Simulation summary

[rev-vdW-DF2] solid Hg(C12H28NP2Se2)2 (C12H28NP2Se2 has SMILES CC(C)P(=[Se])(N=P([Se-])(C(C)C)C(C)C)C(C)C), molecular crystal, space group P-1, 2 formula units per primitive cell: density = 1.873 g/cm³